compound; system; theory; average N–Zn bond length over 3 bonds to the defect N [Å]
zincite (ZnO); N-on-O substitution complexed with a Zn-site vacancy, charge -2, Cs symmetry; HSE06 at r²SCAN's lattice; 1.909